First-principles data

GGA-PBEsol predicts that half-Heusler TiRhBi has an orientationally averaged refractive index in the long-wavelength limit of 4.669 and a signed birefringence (nε − nω) of 0.000.

r²SCAN+SOC predicts that InGa2AlN2As2 (Pm, No. 6) has a DOS within ~0.2 eV of EF of 0.119 states/eV per atom.

r²SCAN predicts that PtS (P42/mmc) (at 3 GPa) (remark: without LO-TO splitting) has a highest phonon wavenumber at q = 0 (without LO–TO splitting) of 485 cm-1.

LDA+U predicts that BaSrMoWO8 (I-4m2, No. 119) has an average volume per atom of 17.1 Å3/atom.

HSE gives GaAl4N2As3 (I-4m2) (on the lattice of GaAl4N2P3) a calculated band gap of 0.00 eV.

PET-OMat-S (machine-learned potential) gives SmNi2P2 (Fmmm, No. 69) an average volume per atom of 14.5 Å3/atom.

vdW-DF2 gives CdV2Te4 (C2/m) an average volume per atom of 29.8 Å3/atom.

r²SCAN gives Ta2Ru (P4/mmm) an average volume per atom of 16.5 Å3/atom.

MS-PBEl predicts that BeCdZn2Te4 (R3m, No. 160) (remark: doubtful: the cell isn't fully relaxed) has a mh* (harmonic average over directions) of 0.281 m₀.

PET-OMat-S (machine-learned potential) gives Mg2AgInSe4 (I-42m) (-1.5% biaxial strain in the (100) plane) an average volume per atom of 27.6 Å3/atom.

GGA-PBEsol gives Ti5Cu (Cmmm, No. 65) a calculated band gap of 0.00 eV.

GGA-PBEsol predicts that Zr4SiC2P (P-6m2, No. 187) has a formation enthalpy of -1.02 eV/atom.

BLYP+D4 predicts that Be2Cd2STe3 (Pmm2, No. 25) (remark: without LO-TO splitting) has a highest phonon wavenumber at q = 0 (without LO–TO splitting) of 493 cm-1.

GGA-PBEsol gives V2WMo (Fm-3m, No. 225) (under 3 GPa pressure) (remark: without LO-TO splitting) a highest phonon wavenumber at q = 0 (without LO–TO splitting) of 301 cm-1.

HSE gives CsKPdGe2 (P-6m2, No. 187) (+2% (10-10) biaxial strain) a calculated minimum direct energy gap of 0.899 eV, a strain energy per atom of 7.732 meV per atom and an average in-plane stress (tensile positive) of 1.356 GPa.

rev-vdW-DF2 gives HgGaBr (P3m1, No. 156) a lowest ω_opt(Γ) (< 0 if imaginary) of 61.80 cm-1.